With DFT (r2SCAN), we obtain for a molybdenum substitutional on silicon (Mo(Si)) in 4H-SiC (quasi-cubic Si site, spin moment 2 μB in charge state 0 and 3 μB in charge state -1) (remark: the spin is unsure; one charge would lose its carrier to a band; this method missed its lab check) a transition level ε(0/−1) measured from the VBM of 2.71 eV and a transition level ε(0/−1) measured down from the CBM of -0.10 eV.
With DFT (r2SCAN), we obtain for platinum on a lattice site (Pt(Si)) in c-Si (spin-polarized, total moment 0 μB at charge state 0 and 1 μB at charge state -1) (remark: the spin is unsure; this method missed its lab check) a transition level ε(0/−1) measured from the VBM of 0.69 eV and a transition level ε(0/−1) measured down from the CBM of 0.08 eV. Experimentally, Si (Fd-3m) has a defect level above the valence band of 0.42 eV (for Pt, acceptor, lower of two levels). Experimentally, Si (diamond, Fd-3m) has a defect level below the conduction band of 0.25 eV (for Pt, acceptor).